Calculated properties

Ge(111):H (1 H per top Ge), etch step (*Ge)GeH2F + HF(g) + H2O(g) → *GeH + GeH2F2(g) + H2O(g) (HF breaking the last Ge-Ge back bond, with H2O as the proton's relay), cell area 1.25 nm² | r²SCAN+rVV10 (remark: the saddle covers only part of the step) | lower bound on the imaginary frequency of the transition state 210 cm-1